Computed values

Formula  Case  Theory  Remark  Theoretical electronic bandgap at the Gamma point (periodic sheet, 79 atoms) [eV]
one H2 molecule on free-standing monolayer 1H-MoS2 with two S vacancies, one in each face and as close as they can be  at the transition state for passing through  HSE06-D3(BJ) on r2SCAN+rVV10 geometries  the gas bonds to the opening on its way, and may stay there; the molecule splits and forms again on the way; the molecule can also react with the sheet  1.02